First-principles data

We ran RPBE on Ge2SnSiO8 [P1] (remark: doubtful: it includes the strain energy of another functional's geometry) and found that its mixing enthalpy with respect to C2 GeSiO4 and C2 GeSnO4 is -4.315 meV per atom.